DFT results

Calculations on S on O's site in MgO (Fm-3m) (neutral) with r2SCAN meta-GGA yield an isotropic on-site force constant of S of 21.6 eV/Å².
Calculations on S on O's site in bixbyite In2O3 (Ia-3) (neutral) with HSE06 hybrid DFT yield an on-site force constant of S along the softest direction of 9.2 eV/Å², an on-site force constant of S along the intermediate principal axis of 11.4 eV/Å² and a S self-force constant along the stiffest principal axis of 23.4 eV/Å².
With HSE06 hybrid DFT, we obtain for S<sub>P</sub> in zinc-blende InP (F-43m) (charge state +1) an isotropic on-site force constant of S of 6.7 eV/Å².
With DFT (PBEsol), we obtain for S<sub>Ge</sub> in diamond-cubic Ge (charge state q = 0) (remark: rough, as its electronic state depends on the k-points; the host's gap nearly or wholly closes in this functional; the force constants are rough) an on-site force constant of S along the softest direction of 3.8 eV/Å², an on-site force constant of S along the intermediate principal axis of 3.8 eV/Å² and a S self-force constant along the stiffest principal axis of 5.7 eV/Å².
Calculations on S<sub>Si</sub> in Si-I (charge state +2) with r2SCAN meta-GGA yield an isotropic on-site force constant of S of 6.7 eV/Å².
With r2SCAN meta-GGA, we obtain for S<sub>P</sub> in c-BP (charge state +1) an isotropic on-site force constant of S of 17.8 eV/Å².
Calculations on S on C's site in 4H-SiC (P63mc) (4H polytype, hexagonal (h) C site, neutral) with DFT (PBEsol) (remark: from a small supercell, whose images affect the defect strongly) yield an on-site force constant of S along the softest direction of 12.6 eV/Å², an on-site force constant of S along the intermediate principal axis of 18.9 eV/Å² and a S self-force constant along the stiffest principal axis of 19.0 eV/Å².
With HSE06 hybrid DFT, we obtain for S<sub>O</sub> in beta-Ga<sub>2</sub>O<sub>3</sub> (C2/m) (O site (CN = 3, two octahedral Ga neighbors), charge state 0) an on-site force constant of S along the softest direction of 10.4 eV/Å², an on-site force constant of S along the intermediate principal axis of 13.9 eV/Å² and a S self-force constant along the stiffest principal axis of 23.4 eV/Å².